Q: What does r²SCAN give for ZrAgSn in I4mm?
A: The mean atomic volume is 21.1 A^3/atom.

Q: What does r2SCAN+D3(BJ) give for SbNS2F6 in C2/m, No. 12 (under 2 GPa pressure)?
A: The mean atomic volume is 14.9 A^3/atom.

Task: estimate the HSE result for ordered Na0.5Li0.5O in P-6m2, No. 187.
Answer: mean atomic volume 11.1 A^3/atom

Task: estimate the PET-OMat-S (machine-learned potential) result for BaAuGe2 in R-3m, No. 166.
Answer: mean atomic volume 25.6 A^3/atom